Compound; Case; Functional; Smallest Pd-Pd separation within the cluster [Å]; Shortest distance to a surface Ag atom [Å]; Σq_Bader over the cluster atoms [e]; m_s of the cluster (Hirshfeld, net) [μB]; Cluster–support adhesion energy, E_adh (gas-phase cluster fixed in the adsorbed geometry as reference, positive for binding) [eV]
a 6-atom Pd cluster on Ag(111); lowest flat-lying form; r2SCAN+rVV10; 2.68; 2.68; -0.74; 0.0; 11.99